Relaxed structures from a DFT study of these cases:
- an O vacancy with added H near the interface of orthorhombic Hf0.5Zr0.5O2(100) on amorphous SiO2
- an O vacancy near the interface of orthorhombic Hf0.5Zr0.5O2(100) on amorphous SiO2

They can include metastable forms and reference structures, such as a clean host or a free molecule. Learned potentials proposed many of the starting structures, and made any amorphous part.

A periodic cell (HHf25O173Si37Zr25, charge +2, net moment 1 μB), relaxed in r2SCAN:
261
Lattice="11.3069 0 0 0.0483 11.343 0 0 0 25.8547" pbc="T T T"
O 9.681 8.029 0.003
O 11.183 10.305 0.032
O 6.735 1.073 0.147
O 2.859 6.028 0.202
O 4.945 7.66 0.223
O 7.259 8.851 0.246
O 9.308 1.892 0.26
O 0.302 6.78 0.344
O 4.875 4.126 0.397
O 2.444 10.934 0.369
Zr 2.429 1.873 0.931
Zr 9.137 4.122 0.858
Hf 1.075 4.963 0.882
Hf 3.554 9.308 1.016
Zr 11.299 8.635 1.172
Hf 5.911 2.772 1.326
Zr 4.652 5.852 1.28
Zr 6.844 10.704 1.255
Hf 10.479 0.641 1.422
Hf 8.241 7.428 1.39
O 8.809 10.76 1.74
O 4.256 1.611 1.773
O 10.918 3.688 1.796
O 6.596 6.226 1.893
O 1.869 8.461 1.885
O 7.725 3.321 2.393
O 2.042 3.471 2.425
O 5.334 10.141 2.415
O 0.945 1.136 2.467
O 8.944 5.612 2.527
O 9.918 7.955 2.561
O 6.496 1.056 2.736
O 3.307 5.639 2.745
O 4.198 7.96 2.658
O 11.062 10.262 2.673
O 5.325 4.019 3
O 0.73 6.138 2.96
O 7.487 8.707 2.961
O 9.793 1.626 3.118
O 3.021 10.764 3.051
Zr 7.16 5.019 3.521
Zr 4.603 0.559 3.613
Zr 0.268 2.89 3.604
Zr 2.437 7.378 3.597
Zr 9.29 9.745 3.696
Hf 5.646 8.699 3.94
Hf 7.96 1.802 4.022
Hf 3.438 4.098 4.037
Hf 10.332 6.326 3.991
Hf 1.264 10.932 3.981
O 3.498 2.026 4.471
O 10.289 4.273 4.503
O 5.862 6.513 4.529
O 1.257 8.826 4.505
O 8.078 11.105 4.529
O 0.511 1.33 5.04
O 7.293 3.567 5.044
O 5.064 10.375 5.04
O 9.597 8.146 5.062
O 1.668 3.599 5.232
O 2.719 5.861 5.175
O 8.388 5.894 5.199
O 3.95 8.101 5.238
O 6.182 1.313 5.344
H 6.488 6.495 5.29
O 10.725 10.427 5.261
O 4.682 4.312 5.738
O 0.14 6.544 5.733
O 6.939 8.784 5.668
O 2.462 11.108 5.737
O 9.157 2.043 5.773
Zr 2.295 1.839 6.304
Zr 9.066 4.109 6.284
Zr 4.372 6.378 6.349
Zr 0.115 8.684 6.269
Zr 6.853 10.912 6.31
Hf 10.372 0.659 6.617
Hf 8.263 7.545 6.586
Hf 3.646 9.71 6.618
Hf 5.843 2.897 6.668
Hf 1.288 5.153 6.69
O 1.954 8.541 7.127
O 4.131 1.774 7.204
O 10.883 4.025 7.185
O 8.692 10.823 7.157
O 0.823 1.161 7.62
O 7.614 3.459 7.73
O 3.081 5.666 7.738
O 9.961 7.981 7.668
O 5.403 10.241 7.667
O 8.604 5.805 7.824
O 4.293 7.963 7.838
O 11.053 10.252 7.829
O 1.955 3.417 7.947
O 6.525 1.177 7.983
O 7.529 8.575 8.285
O 9.759 1.746 8.434
O 5.223 4.023 8.401
O 0.725 6.275 8.378
O 3.062 10.818 8.381
Zr 2.485 7.466 8.928
Zr 9.233 9.77 8.911
Zr 4.748 0.653 8.994
Zr 0.16 2.895 8.987
Zr 6.945 5.155 9.027
Hf 10.18 6.428 9.207
Hf 1.219 10.862 9.171
Hf 5.72 8.725 9.283
Hf 7.941 1.913 9.376
Hf 3.398 4.042 9.381
O 5.718 6.615 9.582
O 1.189 8.801 9.643
O 10.257 4.364 9.81
O 8.249 11.275 9.947
O 3.516 1.987 9.994
O 0.61 1.237 10.147
O 9.598 8.17 10.236
O 2.719 5.838 10.275
O 5.148 10.469 10.268
O 7.303 3.696 10.443
O 8.413 5.976 10.442
O 10.705 10.405 10.383
O 3.908 8.206 10.505
O 6.175 1.464 10.648
O 1.592 3.568 10.643
O 7.029 8.955 10.913
O 4.683 4.32 11.036
O 11.291 6.555 11.022
O 2.255 10.858 11.133
O 9.165 2.209 11.17
Zr 4.442 6.419 11.455
Zr 0.137 8.683 11.472
Zr 2.182 1.569 11.557
Zr 9.051 4.287 11.556
Hf 10.034 0.432 11.719
Zr 6.744 10.964 11.705
Hf 1.235 5.299 11.886
Hf 8.246 7.582 11.856
O 6.378 6.422 12.129
Hf 5.897 3.049 12.164
O 1.856 8.216 12.246
Hf 3.366 9.527 12.328
O 10.878 4.008 12.535
O 8.483 11.105 12.583
O 0.289 1.501 12.657
O 3.031 5.821 12.856
O 9.898 8.205 12.894
O 3.501 1.003 12.969
O 8.772 5.836 13.022
O 11 10.337 12.97
O 5.181 10.397 13.109
O 6.108 1.274 13.17
O 7.449 3.839 13.245
O 4.611 7.787 13.16
O 1.906 3.302 13.286
Si 0.295 2.898 13.456
O 7.282 8.335 13.514
O 4.532 3.44 13.591
Si 6.1 7.282 13.56
Si 4.811 0.51 13.816
O 0.817 5.881 13.795
Si 10.351 9.286 14.05
Si 7.802 5.185 14.181
O 2.691 9.879 14.158
Si 3.167 3.518 14.421
Si 2.299 6.139 14.354
O 6.468 6.062 14.601
O 0.328 8.699 14.815
O 11.05 2.712 14.906
O 9.216 9.605 15.148
O 2.897 4.898 15.205
O 2.58 7.467 15.196
Si 1.889 8.939 15.193
O 4.758 0.669 15.433
O 2.855 2.34 15.483
O 8.672 4.997 15.514
O 0.367 0.289 15.98
Si 11.065 1.761 16.222
Si 4.093 1.827 16.395
O 5.035 3.158 16.546
O 9.533 7.351 16.45
O 9.505 1.566 16.59
Si 9.226 8.939 16.651
O 1.808 9.559 16.697
Si 9.414 5.769 16.752
O 10.801 4.989 17.054
Si 0.566 10.495 17.157
O 0.544 2.613 17.345
O 7.483 3.068 17.297
O 7.803 9.136 17.442
O 10.476 9.674 17.399
Si 8.677 2.154 17.846
Si 6.033 3.58 17.757
O 3.662 1.385 17.892
Si 11.067 3.793 18.138
O 8.641 5.576 18.138
O 6.1 5.154 18.16
O 0.889 11.313 18.513
O 8.047 0.916 18.653
O 9.71 3.076 18.702
Si 7.082 8.907 18.911
Si 7.337 5.805 19.028
O 5.561 2.736 19.051
O 5.466 9.057 19.182
O 7.308 7.375 19.326
Si 4.253 1.838 19.355
O 0.635 4.319 19.36
O 1.248 6.901 19.692
O 7.795 9.95 19.921
Si 8.437 0.062 19.964
Si 0.307 10.947 19.978
O 4.716 0.526 20.15
O 0.524 9.369 20.114
O 10.064 11.272 20.065
O 3.289 2.655 20.39
O 7.479 5.047 20.442
Si 1.144 5.435 20.375
O 3.074 8.735 20.377
Si 1.546 8.234 20.569
Si 4.678 8.786 20.595
O 2.618 5.102 20.918
O 0.985 0.446 21.133
O 7.969 0.902 21.238
O 5.075 4.376 21.182
O 5.159 7.426 21.347
Si 3.567 3.914 21.406
Si 4.69 0.144 21.726
Si 6.573 4.609 21.701
O 0.18 5.522 21.683
O 5.049 9.914 21.706
O 1.134 7.926 22.115
O 7.185 3.247 22.295
O 3.265 0.418 22.383
Si 7.228 1.649 22.42
Si 1.693 0.653 22.546
O 5.75 1.02 22.575
O 6.48 5.759 22.846
Si 0.465 6.628 22.832
Si 5.449 7.009 22.884
O 3.388 3.682 23.013
O 1.401 2.131 23.15
O 4.08 6.674 23.675
O 10.408 6.828 23.677
O 6.164 8.212 23.737
O 1.225 10.928 23.669
O 8.104 1.377 23.768
O 1.589 6.192 23.908
Si 2.523 2.856 24.099
Si 2.816 6.938 24.672
O 3.325 1.757 24.966
Si 10.177 6.483 25.248
O 2.643 8.472 25.174
Si 5.882 8.681 25.232
Si 1.14 11.124 25.248
Si 7.93 1.901 25.252
O 1.874 3.6 25.454
O 10.675 4.809 25.463
O 7.436 3.407 25.613
O 5.207 10.107 25.63
O 0.603 1.252 25.786
O 8.634 5.933 25.796

A periodic cell (HHf25O173Si37Zr25, charge +2, net moment 1 μB), relaxed in r2SCAN:
261
Lattice="11.3069 0 0 0.0483 11.343 0 0 0 25.8547" pbc="T T T"
O 9.672 8.017 0.005
O 11.177 10.305 0.028
O 6.726 1.09 0.16
O 2.857 6.03 0.183
O 4.939 7.667 0.212
O 9.299 1.903 0.288
O 0.311 6.785 0.328
O 7.255 8.849 0.263
O 4.87 4.129 0.427
O 2.443 10.934 0.363
Zr 2.439 1.862 0.927
Zr 9.11 4.133 0.933
Hf 1.072 4.97 0.891
Hf 3.556 9.305 1.013
Zr 11.292 8.632 1.162
Zr 4.642 5.868 1.282
Zr 6.835 10.713 1.255
Hf 10.475 0.637 1.421
Hf 5.922 2.791 1.363
Hf 8.235 7.422 1.41
O 8.804 10.752 1.744
O 4.26 1.608 1.784
O 10.916 3.702 1.822
O 6.576 6.244 1.915
O 1.863 8.466 1.878
O 7.701 3.348 2.442
O 2.041 3.445 2.432
O 5.341 10.114 2.415
O 0.946 1.119 2.463
O 8.902 5.631 2.59
O 4.187 7.941 2.642
O 9.928 7.952 2.561
O 6.501 1.046 2.746
O 3.266 5.619 2.712
O 11.058 10.259 2.674
O 0.725 6.136 2.944
O 5.309 4.023 3.039
O 7.503 8.691 2.991
O 3.023 10.744 3.043
O 9.796 1.631 3.116
Zr 4.608 0.529 3.609
Zr 0.278 2.871 3.601
Zr 7.073 5.127 3.646
Zr 2.426 7.369 3.575
Zr 9.286 9.743 3.695
Hf 7.959 1.834 4.014
Hf 3.433 4.075 4.008
Hf 10.333 6.321 3.994
Hf 5.66 8.625 3.955
Hf 1.266 10.915 3.971
O 3.489 1.996 4.467
O 10.33 4.26 4.512
O 1.244 8.813 4.499
O 8.098 11.123 4.536
O 5.867 6.555 4.6
O 0.523 1.308 5.042
O 5.081 10.358 5.046
O 7.306 3.578 5.079
O 9.596 8.131 5.06
O 1.68 3.586 5.243
O 2.749 5.844 5.153
O 8.465 5.867 5.228
O 3.915 8.125 5.22
O 6.184 1.321 5.342
O 10.727 10.409 5.266
O 4.685 4.277 5.726
O 0.179 6.534 5.733
O 6.961 8.828 5.692
O 2.477 11.089 5.737
O 9.18 2.037 5.768
Zr 4.485 6.373 6.194
Zr 2.307 1.826 6.291
Zr 9.127 4.097 6.262
Zr 0.118 8.659 6.259
Zr 6.871 10.918 6.287
Hf 8.222 7.505 6.539
Hf 10.385 0.644 6.609
Hf 3.665 9.711 6.607
Hf 5.859 2.898 6.663
Hf 1.358 5.149 6.684
O 1.98 8.543 7.129
O 4.14 1.765 7.205
O 10.933 4.02 7.195
O 8.697 10.834 7.175
O 0.837 1.148 7.619
O 9.931 7.965 7.642
O 7.656 3.435 7.742
O 3.166 5.663 7.733
O 5.417 10.263 7.689
O 8.668 5.764 7.809
O 4.377 7.925 7.828
O 11.064 10.227 7.824
O 6.536 1.183 7.993
O 1.985 3.41 7.957
O 7.52 8.544 8.299
O 9.781 1.737 8.438
O 5.259 3.979 8.442
O 0.759 6.281 8.37
O 3.079 10.811 8.394
H 5.07 6.561 8.784
Zr 2.5 7.464 8.889
Zr 9.238 9.742 8.887
Zr 4.751 0.69 8.985
Zr 0.178 2.89 8.977
Zr 7.062 5.056 8.962
Hf 10.204 6.426 9.183
Hf 1.226 10.849 9.161
Hf 5.725 8.84 9.289
Hf 7.966 1.874 9.38
Hf 3.412 4.049 9.377
O 5.68 6.563 9.544
O 1.202 8.782 9.642
O 10.26 4.362 9.806
O 3.53 1.997 10.02
O 8.264 11.256 9.964
O 0.63 1.227 10.143
O 9.614 8.152 10.226
O 2.717 5.847 10.284
O 5.146 10.515 10.295
O 7.327 3.667 10.44
O 8.391 5.973 10.404
O 10.713 10.387 10.373
O 3.956 8.201 10.482
O 1.593 3.568 10.649
O 6.196 1.467 10.669
O 7.033 8.972 10.9
O 11.287 6.539 11.025
O 4.675 4.341 11.067
O 2.243 10.843 11.139
O 9.191 2.199 11.171
Zr 9.059 4.277 11.54
Zr 4.369 6.421 11.521
Zr 0.156 8.671 11.465
Zr 2.179 1.56 11.559
Hf 10.042 0.414 11.709
Zr 6.754 10.979 11.733
Hf 8.251 7.583 11.826
Hf 1.218 5.282 11.895
O 6.345 6.478 12.068
Hf 5.883 3.046 12.162
O 1.89 8.194 12.227
Hf 3.36 9.549 12.35
O 10.871 3.994 12.537
O 8.493 11.116 12.603
O 0.286 1.484 12.654
O 3.004 5.797 12.898
O 9.896 8.198 12.878
O 3.487 0.951 12.978
O 8.751 5.836 12.987
O 11.011 10.319 12.96
O 5.194 10.383 13.131
O 6.095 1.273 13.184
O 7.435 3.839 13.231
O 4.591 7.791 13.193
O 1.891 3.28 13.298
Si 0.28 2.876 13.459
Si 6.1 7.304 13.531
O 7.289 8.346 13.488
O 4.508 3.413 13.597
Si 4.807 0.497 13.833
O 0.786 5.865 13.808
Si 10.344 9.276 14.04
Si 7.792 5.188 14.157
O 2.676 9.858 14.174
Si 3.148 3.494 14.437
Si 2.258 6.113 14.392
O 6.455 6.066 14.55
O 0.315 8.679 14.808
O 11.012 2.692 14.9
O 9.21 9.607 15.134
O 2.862 4.867 15.23
O 2.55 7.444 15.224
Si 1.869 8.92 15.209
O 4.753 0.653 15.448
O 2.841 2.31 15.493
O 8.658 5.009 15.491
O 0.35 0.285 15.978
Si 11.041 1.753 16.226
Si 4.083 1.812 16.409
O 9.51 7.359 16.439
O 5.02 3.148 16.544
O 9.488 1.552 16.611
Si 9.206 8.947 16.641
Si 9.396 5.775 16.738
O 1.782 9.551 16.706
O 10.784 4.997 17.038
Si 0.545 10.496 17.161
O 0.526 2.621 17.332
O 7.471 3.07 17.294
O 7.78 9.15 17.427
O 10.453 9.678 17.396
Si 6.019 3.581 17.752
O 3.659 1.375 17.908
Si 8.663 2.162 17.86
Si 11.055 3.806 18.127
O 6.081 5.158 18.143
O 8.619 5.576 18.119
O 0.869 11.325 18.509
O 8.028 0.94 18.687
O 9.7 3.093 18.699
Si 7.065 8.917 18.902
Si 7.317 5.81 19.012
O 5.551 2.746 19.051
O 5.452 9.072 19.185
O 0.631 4.336 19.341
O 7.291 7.381 19.3
Si 4.251 1.841 19.368
O 1.247 6.911 19.693
O 7.792 9.95 19.911
Si 8.427 0.063 19.981
Si 0.3 10.957 19.979
O 0.525 9.38 20.104
O 10.056 11.277 20.067
O 4.729 0.537 20.165
O 3.282 2.656 20.398
O 7.461 5.056 20.426
Si 1.136 5.442 20.37
O 3.068 8.738 20.401
Si 1.536 8.242 20.577
Si 4.674 8.795 20.605
O 2.607 5.103 20.915
O 0.98 0.456 21.131
O 5.064 4.383 21.181
O 7.965 0.874 21.275
O 5.171 7.435 21.345
Si 3.558 3.92 21.411
Si 4.69 0.151 21.741
Si 6.565 4.613 21.691
O 0.166 5.525 21.673
O 5.051 9.921 21.715
O 1.094 7.935 22.115
O 7.182 3.248 22.271
O 3.258 0.42 22.382
Si 7.224 1.654 22.437
Si 1.687 0.661 22.547
O 5.744 1.028 22.597
O 6.48 5.759 22.841
Si 0.446 6.625 22.831
Si 5.454 7.014 22.883
O 3.381 3.691 23.018
O 1.397 2.139 23.149
O 4.077 6.685 23.663
O 10.391 6.8 23.683
O 6.176 8.211 23.74
O 1.216 10.934 23.666
O 8.1 1.412 23.788
O 1.588 6.197 23.889
Si 2.517 2.862 24.104
Si 2.811 6.944 24.66
O 3.323 1.757 24.96
O 2.638 8.477 25.165
Si 5.887 8.685 25.234
Si 1.135 11.125 25.246
Si 7.924 1.923 25.276
Si 10.169 6.467 25.262
O 1.872 3.599 25.463
O 10.662 4.806 25.5
O 5.211 10.113 25.624
O 7.431 3.425 25.652
O 0.599 1.252 25.786
O 8.626 5.924 25.833

A periodic cell (HHf25O173Si37Zr25, charge +2, net moment 1 μB), relaxed in r2SCAN:
261
Lattice="11.3069 0 0 0.0483 11.343 0 0 0 25.8547" pbc="T T T"
O 11.182 10.31 0.017
O 6.728 1.095 0.152
O 2.86 6.035 0.186
O 4.944 7.668 0.203
O 9.302 1.909 0.287
O 0.315 6.785 0.327
O 7.259 8.847 0.257
O 4.87 4.133 0.443
O 2.448 10.936 0.357
Zr 2.442 1.869 0.93
Zr 9.115 4.133 0.932
Hf 1.075 4.971 0.891
Hf 3.558 9.304 0.998
Zr 11.296 8.635 1.151
Zr 6.839 10.714 1.241
Zr 4.641 5.879 1.285
Hf 10.483 0.639 1.41
Hf 5.927 2.791 1.362
Hf 8.241 7.421 1.406
O 8.809 10.756 1.732
O 4.264 1.608 1.779
O 10.923 3.704 1.822
O 6.578 6.243 1.917
O 1.865 8.466 1.87
O 7.705 3.348 2.434
O 2.054 3.451 2.449
O 5.34 10.114 2.395
O 0.952 1.125 2.456
O 8.9 5.631 2.595
O 4.188 7.939 2.624
O 9.936 7.947 2.551
O 6.507 1.042 2.733
O 3.279 5.619 2.727
O 11.062 10.262 2.66
O 0.73 6.129 2.946
O 7.507 8.691 2.981
O 3.022 10.75 3.038
O 9.807 1.632 3.109
O 5.317 4.011 3.063
Zr 4.606 0.529 3.596
Zr 0.288 2.882 3.605
Zr 7.069 5.128 3.648
Zr 2.425 7.372 3.571
Zr 9.296 9.735 3.682
Hf 5.659 8.628 3.932
Hf 7.979 1.819 3.989
Hf 3.451 4.087 4.038
Hf 10.338 6.308 3.997
Hf 1.264 10.919 3.964
O 3.517 2.009 4.478
O 10.327 4.255 4.521
O 1.239 8.814 4.487
O 8.11 11.109 4.522
O 5.851 6.559 4.593
O 0.516 1.316 5.032
O 5.084 10.355 5.025
O 7.306 3.556 5.058
O 9.595 8.122 5.051
O 2.766 5.856 5.169
O 8.455 5.851 5.243
O 3.899 8.154 5.19
O 6.2 1.284 5.311
O 1.695 3.587 5.26
O 10.729 10.408 5.256
O 0.188 6.534 5.731
O 6.951 8.809 5.684
O 2.465 11.102 5.724
O 9.161 2.034 5.769
O 4.71 4.29 5.799
Zr 4.488 6.453 6.207
Zr 2.31 1.818 6.301
Zr 9.101 4.09 6.291
Zr 0.122 8.66 6.257
Zr 6.873 10.875 6.281
Hf 8.239 7.502 6.539
Hf 10.375 0.639 6.593
Hf 5.911 2.816 6.593
Hf 3.664 9.727 6.603
Hf 1.36 5.151 6.691
O 1.968 8.558 7.127
O 4.148 1.744 7.186
O 10.919 4.035 7.191
O 8.693 10.822 7.162
O 0.812 1.152 7.606
O 9.945 7.968 7.639
O 7.578 3.482 7.74
H 4.65 4.5 7.74
O 3.181 5.648 7.742
O 5.414 10.261 7.669
O 8.655 5.794 7.836
O 4.334 7.977 7.785
O 11.05 10.236 7.824
O 6.53 1.192 7.976
O 1.961 3.405 7.986
O 7.527 8.537 8.284
O 9.744 1.769 8.413
O 5.137 3.98 8.414
O 0.772 6.277 8.373
O 3.064 10.832 8.381
Zr 2.531 7.461 8.886
Zr 9.227 9.753 8.896
Zr 4.742 0.661 8.982
Zr 0.126 2.88 8.967
Zr 7.009 5.23 9.02
Hf 10.218 6.438 9.189
Hf 1.213 10.844 9.155
Hf 5.725 8.726 9.269
Hf 7.93 1.931 9.371
Hf 3.245 4.029 9.53
O 5.701 6.605 9.593
O 1.206 8.777 9.638
O 10.258 4.37 9.809
O 3.502 1.973 10.049
O 8.272 11.292 9.952
O 0.62 1.228 10.13
O 9.614 8.168 10.223
O 2.669 5.865 10.323
O 5.155 10.474 10.257
O 7.283 3.721 10.425
O 8.421 5.996 10.428
O 10.706 10.399 10.369
O 3.914 8.206 10.488
O 6.175 1.477 10.636
O 1.564 3.572 10.693
O 7.044 8.966 10.9
O 4.654 4.323 11.048
O 11.269 6.554 11.041
O 2.227 10.824 11.148
O 9.159 2.222 11.16
Zr 9.046 4.294 11.544
Zr 4.43 6.429 11.462
Zr 0.152 8.689 11.459
Zr 2.156 1.515 11.586
Hf 10.004 0.423 11.696
Zr 6.736 10.969 11.692
Hf 1.207 5.331 11.943
Hf 8.255 7.596 11.852
O 6.374 6.435 12.12
Hf 5.885 3.053 12.16
O 1.861 8.193 12.254
Hf 3.36 9.517 12.348
O 0.255 1.505 12.641
O 10.86 4.022 12.557
O 8.469 11.107 12.587
O 3.033 5.814 12.889
O 9.906 8.209 12.888
O 3.474 0.953 12.995
O 8.762 5.84 13.01
O 10.999 10.342 12.956
O 5.189 10.386 13.107
O 6.086 1.273 13.154
O 7.436 3.843 13.238
O 4.609 7.791 13.161
O 1.882 3.287 13.314
Si 0.269 2.89 13.461
O 7.285 8.341 13.509
O 4.508 3.414 13.584
Si 6.103 7.288 13.553
Si 4.809 0.493 13.822
O 0.819 5.887 13.847
Si 10.359 9.292 14.044
Si 7.796 5.188 14.172
O 2.698 9.861 14.176
Si 3.153 3.498 14.434
Si 2.312 6.127 14.391
O 6.463 6.067 14.593
O 0.335 8.7 14.809
O 11.007 2.686 14.902
O 9.224 9.613 15.141
O 2.901 4.875 15.231
O 2.588 7.458 15.229
Si 1.89 8.927 15.212
O 4.77 0.655 15.437
O 2.857 2.315 15.495
O 8.669 5.001 15.502
O 0.363 0.281 15.979
Si 11.05 1.747 16.227
Si 4.102 1.812 16.402
O 9.524 7.356 16.437
O 5.042 3.146 16.538
O 9.499 1.538 16.62
Si 9.221 8.945 16.644
Si 9.41 5.774 16.741
O 1.802 9.553 16.711
O 10.798 4.994 17.04
Si 0.56 10.493 17.162
O 0.537 2.616 17.331
O 7.488 3.071 17.296
O 7.796 9.147 17.432
O 10.47 9.671 17.4
Si 6.035 3.583 17.749
O 3.678 1.374 17.902
Si 8.675 2.158 17.864
Si 11.068 3.801 18.126
O 6.098 5.159 18.14
O 8.639 5.581 18.127
O 0.884 11.321 18.511
O 8.03 0.941 18.691
O 9.714 3.089 18.701
Si 7.077 8.915 18.904
O 5.563 2.75 19.049
Si 7.331 5.81 19.013
O 5.463 9.072 19.184
O 0.646 4.331 19.339
O 7.3 7.38 19.306
Si 4.264 1.843 19.363
O 1.252 6.91 19.692
O 7.801 9.948 19.915
Si 8.436 0.062 19.981
Si 0.309 10.958 19.979
O 0.532 9.381 20.116
O 10.065 11.278 20.06
O 4.743 0.541 20.163
O 3.292 2.657 20.392
O 7.473 5.052 20.426
Si 1.145 5.441 20.368
O 3.075 8.737 20.395
Si 1.544 8.24 20.577
Si 4.681 8.794 20.601
O 2.616 5.104 20.915
O 0.985 0.465 21.128
O 5.072 4.383 21.178
O 7.978 0.871 21.278
O 5.174 7.434 21.342
Si 3.566 3.919 21.408
Si 4.698 0.152 21.738
Si 6.573 4.611 21.689
O 0.173 5.52 21.67
O 5.052 9.921 21.713
O 1.11 7.927 22.116
O 7.188 3.245 22.27
O 3.266 0.429 22.377
Si 7.233 1.651 22.436
Si 1.695 0.668 22.542
O 5.755 1.023 22.598
O 6.487 5.757 22.838
Si 0.454 6.618 22.829
Si 5.459 7.011 22.879
O 3.391 3.69 23.016
O 1.403 2.144 23.149
O 4.083 6.681 23.661
O 10.398 6.796 23.68
O 6.183 8.208 23.733
O 1.226 10.938 23.66
O 8.11 1.413 23.787
O 1.593 6.187 23.89
Si 2.524 2.865 24.104
Si 2.816 6.94 24.656
O 3.328 1.76 24.962
O 2.641 8.475 25.155
Si 5.894 8.684 25.225
Si 1.143 11.13 25.239
Si 7.928 1.928 25.273
Si 10.174 6.465 25.258
O 1.88 3.603 25.465
O 10.667 4.805 25.498
O 7.433 3.429 25.648
O 5.218 10.113 25.609
O 0.606 1.256 25.78
O 8.632 5.922 25.832
O 9.676 8.016 25.852
